Computed values

When CrP4 in Immm is calculated with PBEsol+SOC, the density of states within about 0.4 eV of the Fermi level is 0.509 states/eV per atom, the largest spin moment on one atom is 1.639 μB and the largest orbital moment on one atom, in size is 0.009 μB.
When VIrRhZn in Imm2 is calculated with DFT (r2SCAN), the density of states within about 0.4 eV of the Fermi level is 0.499 states/eV per atom and the highest zone-centre vibration of the computed cell is 248.7 cm⁻¹.
When Ni2CuAuSn8 in I4/mmm is calculated with HISS, the density of states within about 0.4 eV of the Fermi level is 0.317 states/eV per atom and the energy of mixing from NiCuSn4 and NiAuSn4 in the P4/mmm structure is 2.390 meV/atom.
When NbAl5 in R-3c is calculated with HISS, the density of states within about 0.4 eV of the Fermi level is 0.194 states/eV per atom.
We ran BEEF-vdW on LiSe5S3 in P1 (remark: doubtful: this method may have relaxed the cell to another structure than the given one) and found that its density of states within about 0.4 eV of the Fermi level is 0.222 states/eV per atom.
When Cu9Sn2Rh in Immm is calculated with DFT-PBEsol, the density of states within about 0.4 eV of the Fermi level is 0.435 states/eV per atom, the shear modulus (Hill average) is 39.58 GPa, the Young's modulus (Hill average) is 108.8 GPa, the highest zone-centre vibration of the computed cell is 228.6 cm⁻¹, the energy of mixing from Cu3Sn and Cu3Rh in the I4/mmm structure is -14.09 meV/atom and the Poisson's ratio (Hill average) is 0.375.
We ran r2SCAN+SOC on NiPt2Au9 in C2/m (+3% biaxial strain parallel to (001)) and found that its density of states within about 0.4 eV of the Fermi level is 0.545 states/eV per atom.
We ran DFT (r2SCAN) on Ba3Ti2S6 in I4/mmm (+0.5% biaxial strain parallel to (001)) and found that its density of states within about 0.4 eV of the Fermi level is 0.542 states/eV per atom, its spin polarisation near the Fermi level is 70.58 % and its largest spin moment on one atom is 0.631 μB.
When WV3S6Te2 in P3m1 is calculated with rVV10, the density of states within about 0.4 eV of the Fermi level is 0.408 states/eV per atom, the spin polarisation near the Fermi level is -36.10 %, the shear modulus (Hill average) is 24.89 GPa, the Young's modulus (Hill average) is 63.79 GPa, the elastic constant C11 is 157.3 GPa and the elastic constant C12 is 42.43 GPa.
When Ir4Ni2AlIn5 in I4/mmm is calculated with HSEsol, the density of states within about 0.4 eV of the Fermi level is 0.201 states/eV per atom.
We ran M11-L on Pt3S8 in R-3 and found that its density of states within about 0.4 eV of the Fermi level is 0.454 states/eV per atom.
When NbW2Mo9 in Immm is calculated with r2SCAN+SOC, the density of states within about 0.4 eV of the Fermi level is 0.531 states/eV per atom.